HfN (hafnium nitride) (space group P63/mmc, no. 194) (-2.25% uniaxial deformation along [0001]) was studied in DFT (PBEsol) (remark: doubtful), where its mean Fermi velocity ⟨v_F⟩ equals 5.141 10⁵ m/s.
Within HSE06 hybrid DFT, YbPd2Pt (space group P4/mmm, no. 123) (-1.6% isotropic strain within the (001) plane) is found to have a mean Fermi velocity ⟨v_F⟩ of 2.319 10⁵ m/s, a strain energy per atom of 3.972 meV atom⁻¹ and an average in-plane stress (σ_xx + σ_yy)/2 (tensile > 0) of -2.382 GPa.
TbPtC2 (space group Amm2, no. 38) (-1% uniaxial deformation along [100]) was studied in DFT (PBEsol), where its mean Fermi velocity ⟨v_F⟩ equals 0.702 10⁵ m/s, its spin polarization near the Fermi level equals -90.07 %, its maximum atom-resolved spin moment equals 5.739 μB, its strain energy per atom equals 0.546 meV atom⁻¹ and its uniaxial normal stress (compression negative) equals -1.532 GPa.
ScWB2 (space group Amm2) (on the lattice of TiWB2) was studied in r2SCAN meta-GGA (remark: doubtful), where its mean Fermi velocity ⟨v_F⟩ equals 5.471 10⁵ m/s.
LiTmS2 (space group R-3m, no. 166) was studied in LDA+U, where its mean Fermi velocity ⟨v_F⟩ equals 1.256 10⁵ m/s.
Within HSE06 hybrid DFT, CuSbTe2 (space group Cmmm) (remark: doubtful) is found to have a mean Fermi velocity ⟨v_F⟩ of 8.909 10⁵ m/s.
PbSiC2 (space group Pmm2, no. 25) (pressurized to 2 GPa) was studied in r²SCAN+rVV10 (remark: doubtful), where its mean Fermi velocity ⟨v_F⟩ equals 7.412 10⁵ m/s.
CuSnBi (space group I4mm) was studied in HSE06 hybrid DFT (remark: doubtful), where its mean Fermi velocity ⟨v_F⟩ equals 10.36 10⁵ m/s.
hcp cadmium (pressurized to 1.5 GPa) was studied in r2SCAN meta-GGA (remark: doubtful), where its mean Fermi velocity ⟨v_F⟩ equals 12.42 10⁵ m/s.
Within rev-vdW-DF2, RuIr (space group P-3m1) (-1% biaxial strain in the (0001) plane) is found to have a mean Fermi velocity ⟨v_F⟩ of 5.206 10⁵ m/s.
Within OFR2, AsCu3 (space group Pm-3m, no. 221) (remark: doubtful) is found to have a mean Fermi velocity ⟨v_F⟩ of 8.994 10⁵ m/s.
WCo2Ni (space group P4/mmm, no. 123) (+1.2% uniaxial deformation along [001]) was studied in BEEF-vdW, where its mean Fermi velocity ⟨v_F⟩ equals 2.250 10⁵ m/s, its strain energy per atom equals 1.207 meV atom⁻¹ and its uniaxial normal stress (compression negative) equals 2.805 GPa.
InBi2 (space group P6/mmm) (+0.8% uniaxial strain along [1-100]) was studied in optB88-vdW (remark: doubtful), where its mean Fermi velocity ⟨v_F⟩ equals 10.02 10⁵ m/s.
AsS (arsenic monosulfide) (space group Fm-3m, no. 225) was studied in DFT-LDA, where its mean Fermi velocity ⟨v_F⟩ equals 11.74 10⁵ m/s.
NiAs-type titanium monoantimonide (space group P63/mmc, no. 194) was studied in BEEF-vdW (remark: doubtful), where its mean Fermi velocity ⟨v_F⟩ equals 1.833 10⁵ m/s.
Within r2SCAN meta-GGA, Ni2CuIn (space group P4/mmm) (remark: doubtful) is found to have a mean Fermi velocity ⟨v_F⟩ of 4.210 10⁵ m/s.
Within DFT (PBEsol), Ti (space group P6/mmm) (-0.5% uniaxial strain along [0001]) is found to have a mean Fermi velocity ⟨v_F⟩ of 2.262 10⁵ m/s, a strain energy per atom of 0.287 meV atom⁻¹ and a uniaxial normal stress (compression negative) of -1.219 GPa.
Within DFT (PBEsol), Lu2IrCo (space group P4/mmm, no. 123) (pressurized to 2.5 GPa) is found to have a mean Fermi velocity ⟨v_F⟩ of 4.602 10⁵ m/s, a spin polarization near the Fermi level of 28.81 % and a maximum atom-resolved spin moment of 0.503 μB.
MoAu3 (space group R-3m) was studied in HSE06 hybrid DFT, where its mean Fermi velocity ⟨v_F⟩ equals 6.511 10⁵ m/s, its Voigt–Reuss–Hill shear modulus equals 27.83 GPa, its polycrystalline Young's modulus (Hill) equals 79.37 GPa, its second-order elastic constant C11 equals 241.2 GPa, its second-order elastic constant C12 equals 204.2 GPa and its second-order elastic constant C13 equals 122.1 GPa.
Within r2SCAN meta-GGA, AgCrRh2 (space group P4/mmm, no. 123) is found to have a mean Fermi velocity ⟨v_F⟩ of 4.206 10⁵ m/s, a VRH Poisson's ratio of 0.328, a v_L (polycrystal) of 5.269 km s⁻¹, a shear sound speed (polycrystalline) of 2.664 km s⁻¹ and a Debye temperature derived from elastic moduli of 368.6 K.
Within HSE06 hybrid DFT, AgAuNiSn (space group P3m1) (at 5 GPa) (remark: doubtful) is found to have a mean Fermi velocity ⟨v_F⟩ of 5.755 10⁵ m/s.
LiO (lithium peroxide) (space group P63/mmc, no. 194) (hexagonal wurtzite as starting point) was studied in r2SCAN meta-GGA (remark: doubtful), where its mean Fermi velocity ⟨v_F⟩ equals 1.868 10⁵ m/s.
Within HISS, Au3Ag (space group Pmm2, no. 25) is found to have a mean Fermi velocity ⟨v_F⟩ of 14.05 10⁵ m/s.
NaDyO2 (space group R-3m, no. 166) was studied in OFR2, where its mean Fermi velocity ⟨v_F⟩ equals 0.635 10⁵ m/s, its spin polarization near the Fermi level equals -100 % and its maximum atom-resolved spin moment equals 4.765 μB.
HfPo (space group F-43m, no. 216) was studied in OFR2 (remark: doubtful), where its mean Fermi velocity ⟨v_F⟩ equals 2.313 10⁵ m/s.
Within MGGAC, NbCu3 (space group Pm-3m, no. 221) (keeping the NbRu3 lattice) is found to have a mean Fermi velocity ⟨v_F⟩ of 1.961 10⁵ m/s.
ordered Cd0.5Zn0.5 (space group Pm-3m, no. 221) was studied in DFT-LDA (remark: doubtful), where its mean Fermi velocity ⟨v_F⟩ equals 13.09 10⁵ m/s.
Within MS-PBEl, FeS (iron(II) sulfide) (space group P63/mmc, no. 194) (remark: doubtful) is found to have a mean Fermi velocity ⟨v_F⟩ of 2.484 10⁵ m/s.
Mo2GaC (space group P-6m2, no. 187) (shear strain of +0.75% between the [1-100] and [11-20] directions) was studied in DFT (PBEsol), where its mean Fermi velocity ⟨v_F⟩ equals 3.657 10⁵ m/s, its strain energy per atom equals 0.246 meV atom⁻¹ and its shear stress component equals 0.704 GPa.
Ti3Sn (space group Pm-3m, no. 221) (-2.4% isotropic strain within the (110) plane) was studied in DFT-LDA (remark: doubtful), where its mean Fermi velocity ⟨v_F⟩ equals 1.971 10⁵ m/s.
Within BEEF-vdW, LiNbPt2 (space group P4/mmm, no. 123) (remark: doubtful) is found to have a mean Fermi velocity ⟨v_F⟩ of 5.199 10⁵ m/s.
MgAg2Sn (space group P4/mmm, no. 123) was studied in rMGGAC (remark: doubtful), where its mean Fermi velocity ⟨v_F⟩ equals 10.23 10⁵ m/s.